* Ir in Fm-3m, brittle cleavage along a (111) sheet of Te solutes occupying Ir lattice sites, Γ_Te = 3.91 nm⁻² (1 per 4 primitive 2D cells), cell charge q = 0, cleaved between atomic planes spaced by 2.22 Å: RPBE on rescaled r²SCAN geometries (remark: the same calculation in r2SCAN missed its lab check) change in relaxed work of separation per Te atom (bulk-to-surface segregation energy, negative if embrittling) -2.99 eV, change in relaxed work of separation ΔW$_{sep}$/W$_{sep}$,0 relative to the pure crystal -44.1 %